DFT-r2SCAN gives BaZrSi3O9 (P-6c2) a share of the positive part of the expansion at 300 K that modes with a negative Grüneisen parameter cancel, by r2SCAN of 21 % and a mean linear thermal expansion at 300 K in the full quasi-harmonic approximation by r2SCAN of 3.1 10⁻⁶/K.

r2SCAN+rVV10 gives monoclinic calcium oxide (CaO2) (C2/c) a bulk modulus of 107 GPa.

DFT-r2SCAN predicts that TiZnGe (P4/nmm) has a shear modulus of 50 GPa and a Young's modulus of 131 GPa.

r2SCAN+rVV10 gives rhombohedral potassium strontium chromium oxide (K2SrCr2O8) (R-3m) a volume of 14.5 Å³/atom.

DFT-HSE06 gives monoclinic thallium samarium tungsten oxide (TlSmW2O8) (C2/c) (remark: 4f levels left out) a calculated least direct gap of 4.41 eV and a calculated band gap with spin-orbit coupling of 4.24 eV.

DFT-HSE06 predicts that orthorhombic magnesium beryllium oxide (MgBe2O3) (Imm2) has a calculated band gap of 6.88 eV.

In the lab, Mg0.5Zn0.5O (alloy) shows a band gap of 4.5 eV (film). DFT-PBEsol gives MgZnO2 (P3m1) a calculated band gap of 1.71 eV.

DFT-r2SCAN gives tetragonal intermetallic ZrAg2 (I4/mmm) a density of 8.99 g/cm³, an energy above competing phases of 35 meV/atom, a cohesive energy of 3.85 eV/atom and a states at Fermi level of 0.29 per eV per atom.

AMSET without the carriers' screening of phonons (r2SCAN's bands fitted to HSE06's, with spin-orbit coupling) gives PbSn2TeSe2 (Pnma) (temperature: 600, bands: hse06, carriers: electrons, doping: 19) a rate at which polar phonons scatter electrons in the pure crystal at 600 K of 119.6 per ps and a Seebeck coefficient with 10¹⁹ electrons per cm³ at 600 K by AMSET of -391 μV/K.

DFT-r2SCAN predicts that orthorhombic intermetallic EuNiIn4 (Cmcm) has a shear modulus of 34 GPa and a Young's modulus of 86 GPa.

r2SCAN+rVV10 predicts that the (01-15) surface of BaIn2Te2 (R-3m) has a surface energy of 0.32 J/m2.

r2SCAN+rVV10 gives trigonal Ra4Ba4PtHf7O24 (P3m1) a shear modulus of 81 GPa and a Young's modulus of 205 GPa.

AMSET without the carriers' screening of phonons (r2SCAN's bands fitted to HSE06's, with spin-orbit coupling) predicts that monoclinic intermetallic Rb2GaAlSn4 (P21) (temperature: 900, bands: hse06, carriers: holes, doping: 19) has a share of polar phonons in the pure crystal's scattering of holes at 900 K of 69 %, a rate at which polar phonons scatter holes in the pure crystal at 900 K of 39.0 per ps and a Seebeck coefficient with 10¹⁹ holes per cm³ at 900 K by AMSET of 453 μV/K.

DFT-r2SCAN gives cubic intermetallic ThPdSn (F-43m) a bulk modulus of 105 GPa.

DFT-r2SCAN gives the orthorhombic intermetallic HfTa2Bi (010) surface (Cmcm) a work function of 3.33 eV.

DFT-HSE06 gives monoclinic gallium aluminum tin oxide (Ga2Al2SnO8) (C2/m) (temperature: 300) a lattice thermal conductivity in its best direction at 300 K by the Boltzmann equation in HSE06 of 27.18 W/(m K), a mean lattice thermal conductivity with one isotope of each element at 300 K by the Boltzmann equation in HSE06 of 18.60 W/(m K), a share of the heat-carrying phonons' scattering that is by four-phonon collisions at 300 K by the Boltzmann equation in HSE06 of 4.0 %, a free path beyond which half of the heat is carried at 300 K by the Boltzmann equation in HSE06 of 61.2 nm, a lattice thermal conductivity along a at 300 K by the Boltzmann equation in HSE06 of 12.09 W/(m K) and a lattice thermal conductivity along b at 300 K by the Boltzmann equation in HSE06 of 27.18 W/(m K).

r2SCAN+rVV10 gives a (10-10) slab of hexagonal barium mercury telluride (BaHg2Te3) (P-62m) a surface energy of 0.21 J/m2.

DFT-r2SCAN predicts that orthorhombic Ac2CuSbTe2Se3 (Pnma) has a calculated band gap of 0.83 eV.

HSE06 with spin-orbit coupling where it matters, at 300 K gives monoclinic Ag2CdGeTe2Se2 (C2) a density-of-states mass of the electrons in HSE06 of 0.10 mₑ.

In the lab, CaCO3 (R-3c) shows a thermal conductivity of 4.6 W/(m K) (calcite, single crystal, in the basal plane, 273 K). DFT-r2SCAN predicts that calcite CaCO3 (temperature: 300) has a lattice thermal conductivity in its best direction at 300 K by the Boltzmann equation in r2SCAN of 2.94 W/(m K), a mean lattice thermal conductivity with one isotope of each element at 300 K by the Boltzmann equation in r2SCAN of 2.80 W/(m K), a share of the heat-carrying phonons' scattering that is by four-phonon collisions at 300 K by the Boltzmann equation in r2SCAN of 37.0 %, a free path beyond which half of the heat is carried at 300 K by the Boltzmann equation in r2SCAN of 3.3 nm, a lattice thermal conductivity along a at 300 K by the Boltzmann equation in r2SCAN of 2.72 W/(m K) and a lattice thermal conductivity along b at 300 K by the Boltzmann equation in r2SCAN of 2.72 W/(m K).

DFT-r2SCAN predicts that rhombohedral zirconium oxide (Zr3O2) (R-3c) has a spin polarisation of the current, negative for the minority spin of 0.00 %, a lowest plasma frequency of any direction of 1.46 eV, a highest plasma frequency of any direction of 1.92 eV, a resistivity times mean free path of 60.2 10⁻¹⁶ Ω m², a resistivity times mean free path, along the best axis of 42.5 10⁻¹⁶ Ω m² and a resistivity times mean free path, along the worst axis of 76.0 10⁻¹⁶ Ω m².

r2SCAN+U predicts that ZnMo2O4 (Imma) has a magnetic moment of 0.00 μB/atom.

DFT-r2SCAN predicts that triclinic SrCaTa4Si8O28 (P1) has a magnetic moment of 0.00 μB/atom.

Meep, on r2SCAN gives orthorhombic tungsten molybdenum aluminum boride (W3MoAl4B4) (Amm2) a wire-grid transmittance at 365 nm of 58 %.